Calculated properties

Compound  Symmetry  System  Method  Remark  Result
tetragonal BaTi2HfO6  P4/mmm, #123  -  DFT-PBE  -  incompressibility 174 GPa
rhombohedral LiHTa2O6  R3, #146  -  PET-OMAD-S (machine-learned potential)  -  frequency of the lowest Γ-point optical mode (negative values denote imaginary frequencies) -1372 cm-1
orthorhombic MnCoPd2  Pmmm, #47  -  DFT-PBE  -  cell length a 2.771 Å; lattice parameter b 3.722 Å; unit cell dimension c 5.465 Å; density 9.627 g/cm^3; mean NN distance 2.680 Å; shortest Mn–X distance (X in the first shell) 2.709 Å
CuTaCo2  P4/mmm  -  DFT-PBE  -  E_f -0.09 eV atom⁻¹
orthorhombic GeSi3O8  Cmmm, #65  (010) plane strained biaxially by +1.5%  DFT-PBE  -  ΔE vs. the undeformed cell 8.583 meV atom⁻¹; mean in-plane stress σ∥ (positive = tensile) 10.50 GPa
trigonal FeNi2O3  P-3m1, #164  (10-10) plane strained biaxially by +1.6%  DFT-PBEsol  not the ground state  unit cell dimension c 7.385 Å; density 6.687 g/cm^3; mean NN distance 2.058 Å; shortest O–X distance (X in the first shell) 2.038 Å; maximum distance from O to its first-shell neighbors 2.133 Å; out-of-plane strain normal to (10-10) -2.117 %
tetragonal CeRu2Si2  I4/mmm, #139  (001) plane strained biaxially by -1.5%  SevenNet-0 (machine-learned potential)  -  ΔE vs. the undeformed cell 6.197 meV atom⁻¹; mean in-plane stress σ∥ (positive = tensile) -3.923 GPa
orthorhombic Ta3NbO10  Amm2, #38  (001) plane strained biaxially by -1.2%  DFT-PBEsol  -  volume 17.0 Å³/atom
hexagonal Ti2V2AlN3  P63mc, #186  at p = 8 GPa  DFT-PBEsol  -  DOS near EF (about ±0.4 eV) 0.546 states/eV per atom
LiCuBi2S6  R3  +1.2% biaxial strain in the (0001) plane  revPBE  -  DOS near EF (about ±0.2 eV) 0.671 states/eV per atom
ZrHfN2  P-6m2  -  AM05  -  theoretical E_gap 0.00 eV
TaNbN2  Fdd2  -  MACE-MPA-0 (machine-learned potential)  -  incompressibility 344 GPa
orthorhombic BaSrZr2O6  Amm2, #38  (100) plane strained biaxially by +0.8%  HSE06@PBE  -  theoretical minimum direct band gap 5.450 eV
HfSSe  -  two-dimensional (2D) nanosheet, ε_biax = +1.6% in plane  PW91  doubtful  VBM depth below vacuum 6.04 eV
hexagonal ZrNi2Sb  P63/mmc, #194  -  SevenNet-0 (machine-learned potential)  -  incompressibility 142 GPa
Ni4GeSi3  P21  -  DFT-r2SCAN  -  E_f -0.28 eV atom⁻¹